{"formula": "tetragonal (P42/nmc) ZrO2 with Sc on 6.25% of the cation sites and V on 6.25% of the cation sites", "case": "stress-free, one quasi-random Zr28Sc2V2O64 cell", "xc": "DFT (LDA)", "remark": "the same calculation in r2SCAN+rVV10 missed its lab check; the cell is held, and may deform if free", "mean static permittivity (at fixed strain)": 38.0, "lowest principal static permittivity (at fixed strain)": 24.1, "middle principal static permittivity (at fixed strain)": 42.6, "highest principal static permittivity (at fixed strain)": 47.5}
{"formula": "B at the coincidence interface of Ru(0001) with Si-terminated 3C-SiC(111)", "case": "one solute atom per 0.76 nm², matched at 4:3 surface cells, rotated by 30°, SiC strained by 1.4% and 1.4%", "xc": "DFT-PBEsol", "remark": "not checked against measurements; an idealized interface, with no sites tried inside the SiC", "segregation energy from an interstitial site in bulk Ru (negative if bound) (most stable site) [eV]": -1.55}
{"formula": "electron-impact dissociative attachment of WF5Cl gas forming WF4Cl and F⁻", "xc": "PBE0-D3(BJ)//ωB97X-D3(BJ)", "remark": "not checked against measurements", "thermochemical threshold energy at 0 K [eV]": 1.37}
{"formula": "F at a subsurface interstitial site of the Al/Sc-terminated Al3Sc(111) surface", "case": "the most weakly bound atom of an adsorbed layer of 10.3 F atoms/nm² (9 per cell), with the others left on the surface, most stable site 2.15 to 4.3 Å deep", "xc": "rev-vdW-DF2", "height of F above the clean surface's top atoms [Å]": -4.40, "distance from F to the nearest Al [Å]": 1.96, "distance from F to the nearest Sc [Å]": 2.26, "distance from F to the nearest other F of the layer [Å]": 6.11, "Bader charge of F [e]": -1.12}
{"formula": "formation of Mo(HF)(NH)F* from Mo(NH2)F2* on the Mo/N-terminated (001) surface of β-Mo2N", "xc": "harmonic transition-state theory on r2SCAN+rVV10//rev-vdW-DF2", "remark": "the same calculation in rev-vdW-DF2 missed its lab check on barriers", "log10 of the forward rate constant in s⁻¹ (200 °C)": -3.7, "log10 of the forward rate constant in s⁻¹ (300 °C)": -0.7, "log10 of the forward rate constant in s⁻¹ (400 °C)": 1.4, "log10 of the backward rate constant in s⁻¹ (300 °C)": 10.5}
{"formula": "bare HfO2(001) (monoclinic, rearranged, 2.8 O replaced per nm², 2 F added per O removed)", "case": "reaction O(surface) + F2(g) → 2 F(surface) + 1/2 O2(g), 1.05 nm² cell", "xc": "RPBE//r2SCAN+rVV10", "remark": "not checked against measurements", "mean reaction energy (from zero up to this coverage) [eV]": -5.17}
{"formula": "gaseous PdOF⁺", "case": "triplet, cation of: fluorooxopalladium", "xc": "ωB97X-D3(BJ)", "harmonic wavenumber (mode 1 of 4 in ascending order) [cm-1]": 204, "harmonic wavenumber (mode 2 of 4 in ascending order) [cm-1]": 206, "harmonic wavenumber (mode 3 of 4 in ascending order) [cm-1]": 535, "harmonic wavenumber (mode 4 of 4 in ascending order) [cm-1]": 719}
{"formula": "Ru(H2PO4)(H2O)5²⁺ (aq)", "case": "octahedral, doublet, ligand bound by 1 phosphoryl O, protonated at phosphoryl O ×2; ligand, in any protonation state: phosphate", "xc": "B3LYP-D4/C-PCM with no outer waters", "highest harmonic wavenumber [cm-1]": 3778}